Simulation summary

PBE+D3(BJ) predicts that BiTaTe$_{4}$ [P-6m2] has a density of states within about 0.2 eV of the Fermi level of 0.859 states/eV per atom. WC predicts that Fe$_{5}$Co$_{2}$Pt$_{2}$Ni [P4/mmm] has a theoretical band gap of 0.0 eV. HSEsol gives a two-dimensional structure of ordered Hg$_{0.5}$Zn$_{0.5}$Br$_{2}$ (constrained to the CdZnBr$_{4}$ lattice) a theoretical band gap of 3.0 eV. revTPSS gives Ni3Pt [Pm-3m] (on the lattice of Ni3Fe) a density of states within about 0.2 eV of the Fermi level of 1.416 states/eV per atom, a spin polarisation near the Fermi level of -56.56 % and a largest spin moment on one atom of 0.609 μB. PBEsol gives fluorite-type Al$_{2}$Cu a lattice constant a of 5.739 Å, a density of 4.130 g/cm³ and a mean distance to the nearest neighbour of 2.485 Å. Experimentally, Al2Cu (θ, I4/mcm) has a density of 4.36 g/cm³. PET-OMat-S (machine-learned potential) gives Hf$_{2}$ZrRuN$_{4}$ [Pmmm] a lowest optical phonon at the zone centre (negative if imaginary) of -125.7 cm⁻¹. PBE+D3(BJ) gives ordered In$_{0.25}$Ga$_{0.75}$Te [P3m1] ((0001) plane strained biaxially by -0.8%) a volume of 31 Å³/atom. CHGNet 0.3.0 (machine-learned potential) gives CrFe$_{3}$O$_{6}$ [R3] an elastic constant C44 of 58.18 GPa, a Poisson's ratio (Hill average) of 0.322, a longitudinal speed of sound in a polycrystal of 6.461 km/s, a transverse speed of sound in a polycrystal of 3.309 km/s and an elastic Debye temperature of 503.5 K. PBE gives Li8S3O [Pm-3m] a mean electron mass of 0.47 m_e. r2SCAN predicts that CoAgZn$_{2}$ [P4/mmm] ((001) plane strained biaxially by -1%) has a mean Fermi velocity of 4.847 10⁵ m/s. WC predicts that Cs4BiTaCl12 [R-3m] (-1% biaxial strain in the (0001) plane) (remark: doubtful) has a mean electron mass of 3.94 m_e. HSE06 gives rutile HfO2 [P42/mnm] (-3% uniaxial strain along [100]) a theoretical band gap of 5.7 eV. In the lab, unstrained HfO2 (phase not stated) shows a band gap of 5.6 eV. SevenNet-0 (machine-learned potential) predicts that NbW [Pm-3m] has a bulk modulus of 248 GPa. PET-OMAD-S+D3(BJ) (machine-learned potential) gives ordered In$_{0.5}$Ga$_{1.5}$O$_{3}$ [Cm] ((001) plane strained biaxially by +0.5%) an energy relative to the unstrained cell of 0.527 meV/atom and a mean in-plane stress, positive in tension of 1.416 GPa. PBEsol gives CuNiSeTe [R3m] (at 12 GPa) a density of states within about 0.2 eV of the Fermi level of 0.570 states/eV per atom and a mean Fermi velocity of 5.927 10⁵ m/s. r2SCAN predicts that Hf$_{3}$NbO$_{8}$ [P2/m] has a mean distance from the Nb site to its 6 nearest neighbours of 2.070 Å.